DFT results

Compound; Space group; Case; Method; Remark; Result
CrV2S4; P-1; Co substituting for V, 1 in 8; DFT-PBEsol; -; "lattice parameter a 3.167 Å; lattice constant b 5.777 Å; c-axis length 6.266 Å; ⟨dNN⟩ (dopant site, 9-fold coordination) 2.510 Å; atomic volume change ΔΩ/Ω0 -0.215 %"
Pd11Au4In9; #65; V_In^× (10-fold site), 48-atom cell; DFT-r2SCAN; -; "average outward displacement of the defect's nearest neighbors 0.004 Å; maximum host-atom displacement 1.556 Å"
ZrPd2Au (100); #139; 4.0 Å film; EAM (force field); -; surface energy γ 1.50 J/m²
Rh2AgSe4; #141; Rh_i^×, 28-atom cell, from the pure elements; DFT-PBEsol; -; defect formation energy 0.98 eV
CaLaZn (110); #107; 10.2 Å film; SevenNet-l3i5 (machine-learned potential); -; surface energy γ 0.42 J/m²
ordered SnS1.5Te0.5; #26; -; HSE06+D3(BJ); doubtful: it includes the strain energy of another functional's geometry; heat of formation -0.44 eV atom⁻¹
SrMnSn; #129; V_Sn^×, 24-atom cell; PBEsol+DMFT; -; "max. long-lived d moment (PM state) 4.759 μB; largest unscreened (instantaneous) d-shell local moment 4.787 μB"
SrMg11Ni; #2; Ni_i^×, 26-atom cell; DFT (LDA); -; D(E) averaged from about 0.4 eV below to about 0.4 eV above EF 0.496 states/eV per atom